## c-BAs, substitutional Cr impurity at the B site (CrB), net charge: +1, number of unpaired electrons: 2
r2SCAN meta-GGA results
displacement of Cr from the lattice site: 0.00 Å

## zincblende Ge$_{0.5}$Si$_{0.5}$, substitutional Cr impurity at the Si site (CrSi), neutral defect with 2 unpaired electrons, host modeled as ordered
r2SCAN meta-GGA results
displacement of Cr from the lattice site: 0.00 Å